PET-MAD-S 1.6+D3(BJ) (machine-learned potential) predicts that monoclinic PbMg5S3Se3 (space group Cm, no. 8) has a bulk modulus of 48 GPa. RPBE gives Al2PAs (space group R3m) an electron effective mass of 0.33 m_e. DFT-PBE predicts that cubic Ge3N4 (space group I-43d, no. 220) (-2.25% (110) biaxial strain) (remark: doubtful) has a hole mass (harmonic mean over directions) of 1.843 m_e and an energy relative to the unstrained cell of 14.93 meV/atom. DFT-r2SCAN gives monoclinic FeCuB8 (space group C2/m, no. 12) a density of states within about 0.2 eV of the Fermi level of 0.190 states/eV per atom. PET-OMat-S (machine-learned potential) gives rhombohedral Pt3NiAl4 (space group R3, no. 146) a formation energy of -0.95 eV/atom. SevenNet-0 (machine-learned potential) gives hexagonal MnN (space group P6_3/mmc, no. 194) (remark: not the ground state) a volume of 8.7 Å³/atom. DFT (LDA) gives Co2Ni3Si10 (space group I4/mmm) a density of states within about 0.4 eV of the Fermi level of 0.179 states/eV per atom. DFT-PBEsol predicts that α-CsSO2F (space group Pnma, no. 62) ((001) in-plane biaxial strain of -3%, no out-of-plane cell relaxation) (remark: doubtful: the k-points may have missed a band edge, or a crossing of bands) has an electron effective mass of 3.39 m_e. HSE03 predicts that TaVSe5 (space group Pm) has a theoretical band gap of 0.59 eV. r2SCAN+rVV10 predicts that trigonal ordered MoSe1.25Te0.75 (space group P3m1, no. 156) has a theoretical band gap of 0.37 eV. PBEsol+SOC gives tetragonal WSi2 (space group I4/mmm, no. 139) a density of states within about 0.2 eV of the Fermi level of 0.085 states/eV per atom. DFT-HSE06 gives tetragonal YSc4N5 (space group I4/m, no. 87) (+2% (110) biaxial strain) a theoretical band gap of 0.89 eV.